formula  case  theory  remark  result
the gas-phase protolysis Ru(C2H5)Cp(CO)2 + H2O2 → Ru(OOH)Cp(CO)2 + C2H6  -  ωB97M-V//ωB97X-D3(BJ)  this method missed its lab check on activation energies  ΔH_TS (298 K, singlet, step 1 of 2, vs. separated reactants) 155.5 kJ mol⁻¹
gas-phase ligand exchange Ir(acac)3 + BH3 → IrH(acac)2 + BH2OC(CH3)(CHC(CH3)(O))  acac: acetylacetonate  PW6B95-D3(BJ)//ωB97X-D3(BJ)  not checked against measurements  ΔH_TS (298 K, singlet, step 2 of 2, vs. separated reactants) -43.5 kJ mol⁻¹
gas-phase ligand exchange Nb((CH3)3CN)(N(CH3)2)3 + SiH2I2 → Nb((CH3)3CN)(N(CH3)2)2I + SiH2IN(CH3)2  -  PBE0-D3(BJ)//ωB97X-D3(BJ)  not checked against measurements  ΔH_TS (298 K, singlet, step 2 of 2, vs. separated reactants) -46.6 kJ mol⁻¹
gas-phase exchange Pt(CH3)2(cod) + AlI3 = Pt(CH3)(cod)I + Al(CH3)I2  cod: 1,5-cyclooctadiene  PBE0-D3(BJ)//ωB97X-D3(BJ)  not checked against measurements; the saddle lies below the separated products; part of the path wasn't followed, so the barrier may be higher  298 K enthalpy of the transition structure on the singlet PES relative to infinitely separated reactants -73.8 kJ mol⁻¹
the gas-phase oxidative addition Rh(CH2CHCH2)(CO)2 + PH3 → RhH(CH2CHCH2)(PH2)(CO)2  -  ωB97M-V//ωB97X-D3(BJ)  this method missed its lab check on activation energies; part of the path wasn't followed, so the barrier may be higher  298 K enthalpy of the transition structure on the singlet PES relative to infinitely separated reactants 39.0 kJ mol⁻¹
gas-phase ligand exchange Rh(EtCp)(CO)2 + AlCl3 → RhCl(CO)2 + Al(EtCp)Cl2  -  PW6B95-D3(BJ)//ωB97X-D3(BJ)  not checked against measurements  ΔH_TS (298 K, singlet, step 1 of 2, vs. separated reactants) 8.0 kJ mol⁻¹
gas-phase ligand exchange between WH(O)F3 and BH3 to form WH2(O)F2 and BH2F  -  PW6B95-D3(BJ)//ωB97X-D3(BJ)  not checked against measurements  ΔH_TS (298 K, singlet, step 2 of 2, vs. separated reactants) -50.3 kJ mol⁻¹
gas-phase conversion of Ta(NH2)Br4 to Ta(NH2)2Br3 via protonolysis by NH3 with release of HBr  -  PBE0-D3(BJ)//ωB97X-D3(BJ)  the same calculation in ωB97M-V missed its lab check on activation energies  ΔH_TS (298 K, singlet, step 2 of 2, vs. separated reactants) 16.6 kJ mol⁻¹
gas-phase silyl group transfer between RhCl(PF3)2 and SiHCl3 producing Rh(SiCl3)(PF3)2 and HCl  -  r2SCAN-D4//ωB97X-D3(BJ)  not checked against measurements  ΔH_TS (298 K, singlet, step 2 of 2, vs. separated reactants) -21.9 kJ mol⁻¹
gas-phase ligand exchange Rh(Me-amd)(CO)2 + SiH3N(CH3)2 → Rh(N(CH3)2)(CO)2 + SiH3N(C(CH3)(NCH3))(CH3)  Me-amd: N,N'-dimethylacetamidinate  ωB97M-V//ωB97X-D3(BJ)  not checked against measurements  ΔH_TS (298 K, singlet, step 1 of 2, vs. separated reactants) 12.0 kJ mol⁻¹
gas-phase silylation reaction Hf(N(CH3)2)4 + SiH2Cl2 → Hf(N(CH3)2)3(SiHCl2) + HN(CH3)2  -  PW6B95-D3(BJ)//ωB97X-D3(BJ)  not checked against measurements; part of the path wasn't followed, so the barrier may be higher  ΔH_TS (298 K, singlet, step 1 of 2, vs. separated reactants) 58.8 kJ mol⁻¹
the gas-phase ligand exchange Hf(N(CH3)2)3Cp + AlH3 → HfH(N(CH3)2)3 + AlH2Cp  -  r2SCAN-D4//ωB97X-D3(BJ)  not checked against measurements  ΔH_TS (298 K, singlet, step 1 of 2, vs. separated reactants) -27.7 kJ mol⁻¹
gas-phase silylation Ir(Me-amd)(CO)2 + Si2H6 → Ir(SiH3)(CO)2 + SiH3N(C(CH3)(NCH3))(CH3)  Me-amd: N,N'-dimethylacetamidinate  r2SCAN-D4//ωB97X-D3(BJ)  not checked against measurements  ΔH_TS (298 K, singlet, step 2 of 2, vs. separated reactants) 4.3 kJ mol⁻¹
gas-phase ligand exchange between InCl3 and BBr3 to form InBrCl2 and BBr2Cl  -  CCSD(T)//ωB97X-D3(BJ)  not checked against measurements; its basis overbinds saddles with such heavy atoms, so the barrier is probably too low  ΔH_TS (298 K, singlet, step 1 of 2, vs. separated reactants) -25.9 kJ mol⁻¹
the gas-phase protolysis ScCp3 + N2H4 → Sc(NH2NH)Cp2 + CpH  -  PBE0-D3(BJ)//ωB97X-D3(BJ)  the same calculation in ωB97M-V missed its lab check on activation energies  ΔH_TS (298 K, singlet, step 2 of 2, vs. separated reactants) -16.0 kJ mol⁻¹
homogeneous gas reaction of Pt(PF3)3 with N2O yielding PtO(PF3)3 and N2 by transfer of an oxygen atom  -  PBE0-D3(BJ)//ωB97X-D3(BJ)  the same calculation in ωB97M-V missed its lab check on activation energies; strong spin-orbit coupling is left out; a far lower saddle may exist  TS enthalpy at 298 K vs. separated reactants (triplet path, step 2 of 2) 226.3 kJ mol⁻¹
PtF6 + (CH3)2NNH2 → Pt(CH3N(CH3)NH)F5 + HF (protonolysis, gas phase)  -  PBE0-D3(BJ)//ωB97X-D3(BJ)  the same calculation in ωB97M-V missed its lab check on activation energies; one step's saddle wasn't found in DFT; strong spin-orbit coupling is left out  ΔH_TS (298 K, singlet, step 2 of 2, vs. separated reactants) -382.5 kJ mol⁻¹